Simulation summary

zero-bias MIM junction of FE Hf0.5Zr0.5O2(001) (Pca2_1) with Mo(110) on both sides, 8 cation monolayers, chemically ordered alloy, epitaxially strained bcc Mo, ideal abrupt monodomain, nonpolar reference cubic fluorite, P up from the bottom to the top electrode, single interstitial O between cation planes 2 and 3 (from the bottom), one per 79 Å² of cell area, charge-neutral, planes counted from the interface P points away from (the bottom) / r2SCAN+rVV10 (remark: not checked against measurements) / out-of-plane polar displacement of cations relative to anions in cation layer 2: 0.27 angstrom / out-of-plane polar displacement of cations relative to anions in cation layer 3: 0.27 angstrom / out-of-plane polar displacement of cations relative to anions in cation layer 4: 0.29 angstrom / out-of-plane polar displacement of cations relative to anions in cation layer 5: 0.29 angstrom / out-of-plane polar displacement of cations relative to anions in cation layer 6: 0.29 angstrom / out-of-plane polar displacement of cations relative to anions in cation layer 7: 0.29 angstrom